adsorbed Cr(CO)₆ on unpassivated Si(100) with a p(2×2) buckled-dimer reconstruction, adsorbed without dissociation, 0.85/nm²
functional: r²SCAN+rVV10
net atoms-in-molecules (Bader) charge on the adsorbate: -1.58 e
E_vac(after adsorption) − E_vac(before adsorption): -0.07 eV

Hf(NMe2)4 adsorbed on hydroxylated monoclinic ZrO2(-111), with 4.5 bridging OH per nm², adsorbed without dissociation, 0.75/nm²
functional: r²SCAN+rVV10
remark: a bond of the surface opens
net atoms-in-molecules (Bader) charge on the adsorbate: 0.07 e
E_vac(after adsorption) − E_vac(before adsorption): -0.27 eV

Al(CH₃) adsorbed on the Ru(0001) surface
functional: rev-vdW-DF2
net QTAIM charge on the adsorbate: 1.06 e
ΔΦ upon adsorption (1 adsorbate per 1.02 nm²): -0.29 eV
wavenumber of the stiffest harmonic adsorbate mode: 3021 cm⁻¹

RuO₄ on fluorinated α-Al₂O₃(0001), bridging F density 15.3 × 10¹⁴ cm⁻², adsorbed without dissociation, 0.73/nm²
functional: r²SCAN+rVV10
net atoms-in-molecules (Bader) charge on the adsorbate: 0.01 e
E_vac(after adsorption) − E_vac(before adsorption): 0.01 eV

CH₃C(CH₃)NC* on Ni/Si-terminated NiSi(111)
functional: rev-vdW-DF2
net QTAIM charge on the adsorbate: -1.73 e
ΔΦ upon adsorption (1 adsorbate per 1.16 nm²): -1.02 eV
wavenumber of the stiffest harmonic adsorbate mode: 3034 cm⁻¹

SiMe3(OEt) adsorbed on amorphous SiO2 with 2.1 OSiMe3 and 2.1 OH per nm², adsorbed without dissociation, 0.69/nm²
functional: r²SCAN+rVV10
remark: one small patch, and a learned potential made the glass; the surface is metastable, as it has a lower form
net atoms-in-molecules (Bader) charge on the adsorbate: 0.04 e
E_vac(after adsorption) − E_vac(before adsorption): -0.38 eV

MoOI adsorbed on the Mo(110) surface precovered with 6.2 × 10^14 O atoms/cm², 1.12 nm² surface supercell
functional: rev-vdW-DF2
remark: the layer rearranges into a higher form than its reference, and a lower one may exist
net QTAIM charge on the adsorbate: -1.06 e
Δφ on adsorption: -0.33 eV
wavenumber of the stiffest harmonic adsorbate mode: 452 cm⁻¹

adsorbed CH₃N on Si-terminated Mo₃Si(110)
functional: rev-vdW-DF2
net QTAIM charge on the adsorbate: -1.17 e
ΔΦ upon adsorption (1 adsorbate per 1.35 nm²): -0.26 eV
wavenumber of the stiffest harmonic adsorbate mode: 2973 cm⁻¹

single Ir atom adsorbed on Ir(111) with 2.9 preadsorbed I atoms per nm², 1.03 nm² surface supercell
functional: rev-vdW-DF2
net QTAIM charge on the adsorbate: -0.08 e
Δφ on adsorption: 0.25 eV
wavenumber of the stiffest harmonic adsorbate mode: 137 cm⁻¹

surface-bound SiH₂I on silicon-terminated C54-TiSi₂(111)
functional: rev-vdW-DF2
net QTAIM charge on the adsorbate: -0.33 e
ΔΦ upon adsorption (1 adsorbate per 1.36 nm²): 0.23 eV
wavenumber of the stiffest harmonic adsorbate mode: 2086 cm⁻¹

CO₂ adsorbed on hydroxylated rutile SnO₂(110), with 4.7 terminal OH and 4.7 bridging OH per nm², adsorbed without dissociation, 0.78/nm²
functional: r²SCAN+rVV10
net atoms-in-molecules (Bader) charge on the adsorbate: -0.02 e
E_vac(after adsorption) − E_vac(before adsorption): 0.01 eV

phenylamine adsorbed on an unpassivated tantalum (110) surface, adsorbed without dissociation, 0.81/nm²
functional: r²SCAN+rVV10
net atoms-in-molecules (Bader) charge on the adsorbate: -1.30 e
ΔΦ: -1.29 eV